Computed values

Q: What does PET-OMAD-S (machine-learned potential) give for In$_5$AlN$_6$ [P31m, trigonal]?
A: The E$_f$ is -0.25 eV atom⁻¹.